Formula, Space group, System, Method, Remark, Result
bcc iron, "Im-3m, No. 229", aluminum on a lattice site (Al_{Fe}), RPBE, this method missed its lab check, "ΔEf at a hydrostatic volume change ΔV/V0 = -1.5% 63 meV; ΔEf at a hydrostatic volume change ΔV/V0 = +1.5% -69 meV; strain-induced change in formation energy, (110) biaxial strain of -2% 97 meV; strain-induced change in formation energy, (110) biaxial strain of +2% -95 meV; change in defect formation energy at -1% strain under uniaxial stress along [100] 11 meV; change in defect formation energy at +1% strain under uniaxial stress along [100] -15 meV"
ferroelectric orthorhombic hafnia, -, "tungsten replacing hafnium (W_{Hf}), global-minimum configuration found for each charge state", HSE06, the supercell may bias an open shell's anisotropy; not checked against measurements, "hydrostatic strain-induced shift in formation energy for charge state q = 0 at ΔV/V = -1.5% -52 meV; hydrostatic strain-induced shift in formation energy for charge state q = 0 at ΔV/V = +1.5% 53 meV; ΔE_form (-2% biaxial strain, (001) plane, q = 0) -109 meV; ΔE_form (+2% biaxial strain, (001) plane, q = 0) 95 meV; ΔEf (q = 0) at -1% strain under uniaxial stress along [100] -24 meV; ΔEf (q = 0) at +1% strain under uniaxial stress along [100] 21 meV"
cubic diamond (carbon), -, "magnesium–arsenic complex (Mg_{C}–As_{C}), global-minimum configuration found for each charge state", HSE06, -, "hydrostatic strain-induced shift in formation energy for charge state q = 0 at ΔV/V = -1.5% 820 meV; hydrostatic strain-induced shift in formation energy for charge state q = 0 at ΔV/V = +1.5% -804 meV; formation energy relative to the unstrained crystal at -2% biaxial strain in the (001) plane, most stable orientation, defect charge 0 1922 meV; formation energy relative to the unstrained crystal at +2% biaxial strain in the (001) plane, most stable orientation, defect charge 0 -1889 meV; change in defect formation energy at -1% strain under uniaxial stress along [110] for charge state 0, most favorable orientation 321 meV; change in defect formation energy at +1% strain under uniaxial stress along [110] for charge state 0, most favorable orientation -619 meV"
3C-silicon carbide, -, "carbon self-interstitial (C_{i}), global-minimum configuration found for each charge state", HSE06, the spin is unsure; not checked against measurements, "hydrostatic strain-induced shift in formation energy for charge state q = 0 at ΔV/V = -1.5% 287 meV; hydrostatic strain-induced shift in formation energy for charge state q = 0 at ΔV/V = +1.5% -279 meV; formation energy relative to the unstrained crystal at -2% biaxial strain in the (001) plane, most stable orientation, defect charge 0 182 meV; formation energy relative to the unstrained crystal at +2% biaxial strain in the (001) plane, most stable orientation, defect charge 0 -648 meV; change in defect formation energy at -1% strain under uniaxial stress along [110] for charge state 0, most favorable orientation 49 meV; change in defect formation energy at +1% strain under uniaxial stress along [110] for charge state 0, most favorable orientation -179 meV"
bixbyite yttria, -, "nitrogen–fluorine complex (N_{O}–F_{O}), global-minimum configuration found for each charge state", HSE06, not checked against measurements, "hydrostatic strain-induced shift in formation energy for charge state q = 0 at ΔV/V = -1.5% 55 meV; hydrostatic strain-induced shift in formation energy for charge state q = 0 at ΔV/V = +1.5% -56 meV; formation energy relative to the unstrained crystal at -2% biaxial strain in the (001) plane, most stable orientation, defect charge 0 62 meV; formation energy relative to the unstrained crystal at +2% biaxial strain in the (001) plane, most stable orientation, defect charge 0 -86 meV; change in defect formation energy at -1% strain under uniaxial stress along [110] for charge state 0, most favorable orientation -1 meV; change in defect formation energy at +1% strain under uniaxial stress along [110] for charge state 0, most favorable orientation -31 meV"
monoclinic IGZO, "P2/m, No. 10", "vacancy–tin complex (V_{Ga}–Sn_{In}), cation-ordered supercell, global-minimum configuration found per charge state", HSE06, not checked against measurements, "change in defect formation energy at -1.5% volumetric strain under hydrostatic deformation, charge state -2, Fermi level at the VBM 26 meV; change in defect formation energy at +1.5% volumetric strain under hydrostatic deformation, charge state -2, Fermi level at the VBM -62 meV; formation enthalpy change of the defect in charge state -2 with -2% equibiaxial strain in the (001) plane, Fermi energy at the valence-band edge 265 meV; formation enthalpy change of the defect in charge state -2 with +2% equibiaxial strain in the (001) plane, Fermi energy at the valence-band edge -357 meV; ΔEf (q = -2, EF = E_VBM) at -1% strain under uniaxial stress along [100] 15 meV; ΔEf (q = -2, EF = E_VBM) at +1% strain under uniaxial stress along [100] -22 meV"
B1 magnesium oxide, -, "phosphorus replacing oxygen (P_{O}), global-minimum configuration found for each charge state", HSE06, the supercell may bias an open shell's anisotropy; not checked against measurements, "hydrostatic strain-induced shift in formation energy for charge state q = 0 at ΔV/V = -1.5% 327 meV; hydrostatic strain-induced shift in formation energy for charge state q = 0 at ΔV/V = +1.5% -319 meV; formation energy relative to the unstrained crystal at -2% biaxial strain in the (001) plane, most stable orientation, defect charge 0 634 meV; formation energy relative to the unstrained crystal at +2% biaxial strain in the (001) plane, most stable orientation, defect charge 0 -538 meV; change in defect formation energy at -1% strain under uniaxial stress along [110] for charge state 0, most favorable orientation 106 meV; change in defect formation energy at +1% strain under uniaxial stress along [110] for charge state 0, most favorable orientation -170 meV"
c-silicon, -, "cadmium interstitial defect (Cd_{i}), global-minimum configuration found for each charge state", HSE06, -, "change in defect formation energy at -1.5% volumetric strain under hydrostatic deformation, charge state +2, Fermi level at the VBM 183 meV; change in defect formation energy at +1.5% volumetric strain under hydrostatic deformation, charge state +2, Fermi level at the VBM -176 meV; formation enthalpy change of the defect in charge state +2 with -2% equibiaxial strain in the (001) plane, Fermi energy at the valence-band edge 501 meV; formation enthalpy change of the defect in charge state +2 with +2% equibiaxial strain in the (001) plane, Fermi energy at the valence-band edge 43 meV; ΔEf (q = +2, EF = E_VBM) at -1% strain under uniaxial stress along [110] 218 meV; ΔEf (q = +2, EF = E_VBM) at +1% strain under uniaxial stress along [110] 8 meV"
WC-type tantalum nitride, -, beryllium replacing tantalum (Be_{Ta}), PBEsol, not checked against measurements, "ΔEf at a hydrostatic volume change ΔV/V0 = -1.5% -110 meV; ΔEf at a hydrostatic volume change ΔV/V0 = +1.5% 92 meV; strain-induced change in formation energy, (001) biaxial strain of -2% -322 meV; strain-induced change in formation energy, (001) biaxial strain of +2% 162 meV; change in defect formation energy at -1% strain under uniaxial stress along [100] -44 meV; change in defect formation energy at +1% strain under uniaxial stress along [100] 41 meV"
wurtzite aluminum nitride, -, "hydrogen–titanium complex (H_{i}–Ti_{Al}), global-minimum configuration found for each charge state", HSE06, the pair may not be bound; not checked against measurements, "change in defect formation energy at -1.5% volumetric strain under hydrostatic deformation, charge state +2, Fermi level at the VBM 117 meV; change in defect formation energy at +1.5% volumetric strain under hydrostatic deformation, charge state +2, Fermi level at the VBM -114 meV; formation enthalpy change of the defect in charge state +2 with -2% equibiaxial strain in the (001) plane, Fermi energy at the valence-band edge -111 meV; formation enthalpy change of the defect in charge state +2 with +2% equibiaxial strain in the (001) plane, Fermi energy at the valence-band edge 91 meV; E_form(ε = -1%) − E_form(ε = 0), uniaxial σ ∥ [100], q = +2, EF = EV, lowest-energy orientation -47 meV; E_form(ε = +1%) − E_form(ε = 0), uniaxial σ ∥ [100], q = +2, EF = EV, lowest-energy orientation -6 meV"
beta-gallium(III) oxide, -, "vacancy–fluorine complex (V_{Ga}–F_{O}), global-minimum configuration found for each charge state", HSE06, the supercell may bias an open shell's anisotropy; not checked against measurements, "hydrostatic strain-induced shift in formation energy for charge state q = 0 at ΔV/V = -1.5% -22 meV; hydrostatic strain-induced shift in formation energy for charge state q = 0 at ΔV/V = +1.5% 6 meV; ΔE_form (-2% biaxial strain, (001) plane, q = 0) -190 meV; ΔE_form (+2% biaxial strain, (001) plane, q = 0) 148 meV; ΔEf (q = 0) at -1% strain under uniaxial stress along [100] 26 meV; ΔEf (q = 0) at +1% strain under uniaxial stress along [100] -25 meV"
cubic indium phosphide, "F-43m, No. 216", "phosphorus-site vacancy (V_{P}), global-minimum configuration found for each charge state", HSE06, -, "change in defect formation energy at -1.5% volumetric strain under hydrostatic deformation, charge state +1, Fermi level at the VBM -59 meV; change in defect formation energy at +1.5% volumetric strain under hydrostatic deformation, charge state +1, Fermi level at the VBM 39 meV; formation energy relative to the unstrained crystal at -2% biaxial strain in the (001) plane, most stable orientation, defect charge +1, Fermi energy at the valence band edge -87 meV; formation energy relative to the unstrained crystal at +2% biaxial strain in the (001) plane, most stable orientation, defect charge +1, Fermi energy at the valence band edge 120 meV; E_form(ε = -1%) − E_form(ε = 0), uniaxial σ ∥ [110], q = +1, EF = EV, lowest-energy orientation -22 meV; E_form(ε = +1%) − E_form(ε = 0), uniaxial σ ∥ [110], q = +1, EF = EV, lowest-energy orientation 19 meV"
β-silicon nitride, "P63/m, No. 176", "oxygen interstitial defect (O_{i}), global-minimum configuration found for each charge state", HSE06, not checked against measurements, "hydrostatic strain-induced shift in formation energy for charge state q = 0 at ΔV/V = -1.5% 61 meV; hydrostatic strain-induced shift in formation energy for charge state q = 0 at ΔV/V = +1.5% -63 meV; ΔE_form (-2% biaxial strain, (001) plane, q = 0) 79 meV; ΔE_form (+2% biaxial strain, (001) plane, q = 0) -101 meV; change in defect formation energy at -1% strain under uniaxial stress along [100] for charge state 0, most favorable orientation -33 meV; change in defect formation energy at +1% strain under uniaxial stress along [100] for charge state 0, most favorable orientation -79 meV"
alpha-quartz SiO2, P3221, "interstitial H, in its lowest form at each charge", HSE06, not checked against measurements, "change in defect formation energy at -1.5% volumetric strain under hydrostatic deformation, charge state +1, Fermi level at the VBM -5 meV; change in defect formation energy at +1.5% volumetric strain under hydrostatic deformation, charge state +1, Fermi level at the VBM 9 meV; formation enthalpy change of the defect in charge state +1 with -2% equibiaxial strain in the (001) plane, Fermi energy at the valence-band edge -25 meV; formation enthalpy change of the defect in charge state +1 with +2% equibiaxial strain in the (001) plane, Fermi energy at the valence-band edge 40 meV; E_form(ε = -1%) − E_form(ε = 0), uniaxial σ ∥ [100], q = +1, EF = EV, lowest-energy orientation -11 meV; E_form(ε = +1%) − E_form(ε = 0), uniaxial σ ∥ [100], q = +1, EF = EV, lowest-energy orientation 11 meV"
zincblende SiGe, -, "hydrogen–vacancy complex (H_{i}–V_{Si}), chemically ordered alloy, most stable configuration at every charge state", HSE06, the spin is unsure; not checked against measurements, "change in defect formation energy at -1.5% volumetric strain under hydrostatic deformation, charge state -1, Fermi level at the VBM -61 meV; change in defect formation energy at +1.5% volumetric strain under hydrostatic deformation, charge state -1, Fermi level at the VBM 43 meV; formation energy relative to the unstrained crystal at -2% biaxial strain in the (001) plane, most stable orientation, defect charge -1, Fermi energy at the valence band edge -290 meV; formation energy relative to the unstrained crystal at +2% biaxial strain in the (001) plane, most stable orientation, defect charge -1, Fermi energy at the valence band edge -161 meV; E_form(ε = -1%) − E_form(ε = 0), uniaxial σ ∥ [110], q = -1, EF = EV, lowest-energy orientation -129 meV; E_form(ε = +1%) − E_form(ε = 0), uniaxial σ ∥ [110], q = -1, EF = EV, lowest-energy orientation -53 meV"
theta-copper dialuminide, -, molybdenum replacing aluminum (Mo_{Al}), PBEsol, not checked against measurements, "ΔEf at a hydrostatic volume change ΔV/V0 = -1.5% -34 meV; ΔEf at a hydrostatic volume change ΔV/V0 = +1.5% 36 meV; strain-induced change in formation energy, (001) biaxial strain of -2% 4 meV; strain-induced change in formation energy, (001) biaxial strain of +2% -42 meV; change in defect formation energy at -1% strain under uniaxial stress along [100] -4 meV; change in defect formation energy at +1% strain under uniaxial stress along [100] -8 meV"
θ-Al2O3, C2/m, "Hf on Al's site, in its lowest form at each charge", HSE06, not checked against measurements, "change in defect formation energy at -1.5% volumetric strain under hydrostatic deformation, charge state -1, Fermi level at the VBM 249 meV; change in defect formation energy at +1.5% volumetric strain under hydrostatic deformation, charge state -1, Fermi level at the VBM -247 meV; formation enthalpy change of the defect in charge state -1 with -2% equibiaxial strain in the (001) plane, Fermi energy at the valence-band edge 560 meV; formation enthalpy change of the defect in charge state -1 with +2% equibiaxial strain in the (001) plane, Fermi energy at the valence-band edge -571 meV; ΔEf (q = -1, EF = E_VBM) at -1% strain under uniaxial stress along [100] 104 meV; ΔEf (q = -1, EF = E_VBM) at +1% strain under uniaxial stress along [100] -101 meV"
alpha-Ti, P63/mmc, S on Ti's site, PBEsol, this method missed its lab check, "ΔEf at a hydrostatic volume change ΔV/V0 = -1.5% -87 meV; ΔEf at a hydrostatic volume change ΔV/V0 = +1.5% 82 meV; strain-induced change in formation energy, (001) biaxial strain of -2% -11 meV; strain-induced change in formation energy, (001) biaxial strain of +2% -76 meV; change in defect formation energy at -1% strain under uniaxial stress along [100], most favorable orientation -157 meV; change in defect formation energy at +1% strain under uniaxial stress along [100], most favorable orientation -81 meV"
zinc-blende AlAs, F-43m, "vacancy of As next to interstitial H, in its lowest form at each charge", HSE06, not checked against measurements, "change in defect formation energy at -1.5% volumetric strain under hydrostatic deformation, charge state +2, Fermi level at the VBM 55 meV; change in defect formation energy at +1.5% volumetric strain under hydrostatic deformation, charge state +2, Fermi level at the VBM -67 meV; formation energy relative to the unstrained crystal at +2% biaxial strain in the (001) plane, most stable orientation, defect charge +2, Fermi energy at the valence band edge 127 meV; E_form(ε = -1%) − E_form(ε = 0), uniaxial σ ∥ [110], q = +2, EF = EV, lowest-energy orientation 129 meV; E_form(ε = +1%) − E_form(ε = 0), uniaxial σ ∥ [110], q = +2, EF = EV, lowest-energy orientation 30 meV"
Rh, Fm-3m, Si on Rh's site, PBEsol, this method missed its lab check, "ΔEf at a hydrostatic volume change ΔV/V0 = -1.5% -43 meV; ΔEf at a hydrostatic volume change ΔV/V0 = +1.5% 39 meV; strain-induced change in formation energy, (111) biaxial strain of -2% -115 meV; strain-induced change in formation energy, (111) biaxial strain of +2% 44 meV; change in defect formation energy at -1% strain under uniaxial stress along [100] -16 meV; change in defect formation energy at +1% strain under uniaxial stress along [100] 5 meV"
fcc copper, -, yttrium on a lattice site (Y_{Cu}), PBEsol, this method missed its lab check, "ΔEf at a hydrostatic volume change ΔV/V0 = -1.5% 250 meV; ΔEf at a hydrostatic volume change ΔV/V0 = +1.5% -242 meV; strain-induced change in formation energy, (111) biaxial strain of -2% 416 meV; strain-induced change in formation energy, (111) biaxial strain of +2% -423 meV; change in defect formation energy at -1% strain under uniaxial stress along [100] 26 meV; change in defect formation energy at +1% strain under uniaxial stress along [100] -30 meV"
zircon (ZrSiO4), -, "hydrogen–fluorine complex (H_{i}–F_{O}), global-minimum configuration found for each charge state", HSE06, the supercell may bias an open shell's anisotropy; not checked against measurements, "change in defect formation energy at -1.5% volumetric strain under hydrostatic deformation, charge state -1, Fermi level at the VBM 128 meV; change in defect formation energy at +1.5% volumetric strain under hydrostatic deformation, charge state -1, Fermi level at the VBM -140 meV; formation enthalpy change of the defect in charge state -1 with -2% equibiaxial strain in the (001) plane, Fermi energy at the valence-band edge 142 meV; formation enthalpy change of the defect in charge state -1 with +2% equibiaxial strain in the (001) plane, Fermi energy at the valence-band edge -187 meV; E_form(ε = -1%) − E_form(ε = 0), uniaxial σ ∥ [100], q = -1, EF = EV, lowest-energy orientation 27 meV; E_form(ε = +1%) − E_form(ε = 0), uniaxial σ ∥ [100], q = -1, EF = EV, lowest-energy orientation -50 meV"
monoclinic HZO, "Pc, No. 7", "strontium replacing hafnium (Sr_{Hf}), chemically ordered alloy, most stable configuration at every charge state", HSE06, not checked against measurements, "change in defect formation energy at -1.5% volumetric strain under hydrostatic deformation, charge state -2, Fermi level at the VBM 309 meV; change in defect formation energy at +1.5% volumetric strain under hydrostatic deformation, charge state -2, Fermi level at the VBM -293 meV; formation enthalpy change of the defect in charge state -2 with -2% equibiaxial strain in the (001) plane, Fermi energy at the valence-band edge 491 meV; formation enthalpy change of the defect in charge state -2 with +2% equibiaxial strain in the (001) plane, Fermi energy at the valence-band edge -471 meV; ΔEf (q = -2, EF = E_VBM) at -1% strain under uniaxial stress along [100] 29 meV; ΔEf (q = -2, EF = E_VBM) at +1% strain under uniaxial stress along [100] -31 meV"
face-centered cubic iridium, -, aluminum on a lattice site (Al_{Ir}), PBEsol, this method missed its lab check, "ΔEf at a hydrostatic volume change ΔV/V0 = -1.5% -23 meV; ΔEf at a hydrostatic volume change ΔV/V0 = +1.5% 15 meV; strain-induced change in formation energy, (111) biaxial strain of -2% -81 meV; strain-induced change in formation energy, (111) biaxial strain of +2% -2 meV; change in defect formation energy at -1% strain under uniaxial stress along [100] -10 meV; change in defect formation energy at +1% strain under uniaxial stress along [100] 1 meV"
zincblende cadmium telluride, "F-43m, No. 216", "hydrogen interstitial defect (H_{i}), global-minimum configuration found for each charge state", HSE06, not checked against measurements, "change in defect formation energy at -1.5% volumetric strain under hydrostatic deformation, charge state +1, Fermi level at the VBM 84 meV; change in defect formation energy at +1.5% volumetric strain under hydrostatic deformation, charge state +1, Fermi level at the VBM -82 meV; formation energy relative to the unstrained crystal at -2% biaxial strain in the (001) plane, most stable orientation, defect charge +1, Fermi energy at the valence band edge 122 meV; formation energy relative to the unstrained crystal at +2% biaxial strain in the (001) plane, most stable orientation, defect charge +1, Fermi energy at the valence band edge 6 meV; E_form(ε = -1%) − E_form(ε = 0), uniaxial σ ∥ [110], q = +1, EF = EV, lowest-energy orientation 54 meV; E_form(ε = +1%) − E_form(ε = 0), uniaxial σ ∥ [110], q = +1, EF = EV, lowest-energy orientation -2 meV"
hexagonal lanthana, -, "chromium replacing lanthanum (Cr_{La}), global-minimum configuration found for each charge state", HSE06, the supercell may bias an open shell's anisotropy; not checked against measurements, "change in defect formation energy at -1.5% volumetric strain under hydrostatic deformation, charge state -1, Fermi level at the VBM -34 meV; change in defect formation energy at +1.5% volumetric strain under hydrostatic deformation, charge state -1, Fermi level at the VBM 18 meV; formation enthalpy change of the defect in charge state -1 with -2% equibiaxial strain in the (001) plane, Fermi energy at the valence-band edge 16 meV; formation enthalpy change of the defect in charge state -1 with +2% equibiaxial strain in the (001) plane, Fermi energy at the valence-band edge -238 meV; E_form(ε = -1%) − E_form(ε = 0), uniaxial σ ∥ [100], q = -1, EF = EV, lowest-energy orientation -52 meV; E_form(ε = +1%) − E_form(ε = 0), uniaxial σ ∥ [100], q = -1, EF = EV, lowest-energy orientation -78 meV"
wurtzite gallium nitride, -, "fluorine–arsenic complex (F_{N}–As_{N}), global-minimum configuration found for each charge state", HSE06, not checked against measurements, "change in defect formation energy at -1.5% volumetric strain under hydrostatic deformation, charge state +2, Fermi level at the VBM 439 meV; change in defect formation energy at +1.5% volumetric strain under hydrostatic deformation, charge state +2, Fermi level at the VBM -430 meV; formation enthalpy change of the defect in charge state +2 with -2% equibiaxial strain in the (001) plane, Fermi energy at the valence-band edge 1064 meV; formation enthalpy change of the defect in charge state +2 with +2% equibiaxial strain in the (001) plane, Fermi energy at the valence-band edge -799 meV; E_form(ε = -1%) − E_form(ε = 0), uniaxial σ ∥ [100], q = +2, EF = EV, lowest-energy orientation 239 meV; E_form(ε = +1%) − E_form(ε = 0), uniaxial σ ∥ [100], q = +2, EF = EV, lowest-energy orientation -119 meV"
bixbyite In2O3, Ia-3, "C on O's site next to N on O's site, in its lowest form at each charge", HSE06, not checked against measurements, "change in defect formation energy at -1.5% volumetric strain under hydrostatic deformation, charge state +3, Fermi level at the VBM 206 meV; change in defect formation energy at +1.5% volumetric strain under hydrostatic deformation, charge state +3, Fermi level at the VBM -216 meV; formation energy relative to the unstrained crystal at -2% biaxial strain in the (001) plane, most stable orientation, defect charge +3, Fermi energy at the valence band edge 343 meV; formation energy relative to the unstrained crystal at +2% biaxial strain in the (001) plane, most stable orientation, defect charge +3, Fermi energy at the valence band edge -253 meV; E_form(ε = -1%) − E_form(ε = 0), uniaxial σ ∥ [110], q = +3, EF = EV, lowest-energy orientation 39 meV; E_form(ε = +1%) − E_form(ε = 0), uniaxial σ ∥ [110], q = +3, EF = EV, lowest-energy orientation -68 meV"
rutile germania, -, "vacancy–silicon complex (V_{Ge}–Si_{Ge}), global-minimum configuration found for each charge state", HSE06, the supercell may bias an open shell's anisotropy; not checked against measurements, "change in defect formation energy at -1.5% volumetric strain under hydrostatic deformation, charge state -2, Fermi level at the VBM 51 meV; change in defect formation energy at +1.5% volumetric strain under hydrostatic deformation, charge state -2, Fermi level at the VBM -72 meV; formation enthalpy change of the defect in charge state -2 with -2% equibiaxial strain in the (001) plane, Fermi energy at the valence-band edge 266 meV; formation enthalpy change of the defect in charge state -2 with +2% equibiaxial strain in the (001) plane, Fermi energy at the valence-band edge -357 meV; E_form(ε = -1%) − E_form(ε = 0), uniaxial σ ∥ [100], q = -2, EF = EV, lowest-energy orientation 32 meV; E_form(ε = +1%) − E_form(ε = 0), uniaxial σ ∥ [100], q = -2, EF = EV, lowest-energy orientation -54 meV"
zinc-blende GaAs, F-43m, "interstitial Ru, in its lowest form at each charge", HSE06, -, "hydrostatic strain-induced shift in formation energy for charge state q = 0 at ΔV/V = -1.5% 61 meV; hydrostatic strain-induced shift in formation energy for charge state q = 0 at ΔV/V = +1.5% -57 meV; formation energy relative to the unstrained crystal at -2% biaxial strain in the (001) plane, most stable orientation, defect charge 0 87 meV; formation energy relative to the unstrained crystal at +2% biaxial strain in the (001) plane, most stable orientation, defect charge 0 -95 meV; change in defect formation energy at -1% strain under uniaxial stress along [110] for charge state 0, most favorable orientation 21 meV; change in defect formation energy at +1% strain under uniaxial stress along [110] for charge state 0, most favorable orientation -23 meV"
hafnon (hafnium silicate), -, "vacancy–boron complex (V_{O}–B_{Si}), global-minimum configuration found for each charge state", HSE06, the supercell may bias an open shell's anisotropy; not checked against measurements, "change in defect formation energy at -1.5% volumetric strain under hydrostatic deformation, charge state +2, Fermi level at the VBM -34 meV; change in defect formation energy at +1.5% volumetric strain under hydrostatic deformation, charge state +2, Fermi level at the VBM 11 meV; formation enthalpy change of the defect in charge state +2 with -2% equibiaxial strain in the (001) plane, Fermi energy at the valence-band edge -68 meV; formation enthalpy change of the defect in charge state +2 with +2% equibiaxial strain in the (001) plane, Fermi energy at the valence-band edge -28 meV; E_form(ε = -1%) − E_form(ε = 0), uniaxial σ ∥ [100], q = +2, EF = EV, lowest-energy orientation -76 meV; E_form(ε = +1%) − E_form(ε = 0), uniaxial σ ∥ [100], q = +2, EF = EV, lowest-energy orientation -79 meV"
sphalerite (zinc sulphide), -, "germanium replacing zinc (Ge_{Zn}), global-minimum configuration found for each charge state", HSE06, not checked against measurements, "change in defect formation energy at -1.5% volumetric strain under hydrostatic deformation, charge state +1, Fermi level at the VBM 72 meV; formation enthalpy change of the defect in charge state +1 with -2% equibiaxial strain in the (001) plane, Fermi energy at the valence-band edge 131 meV"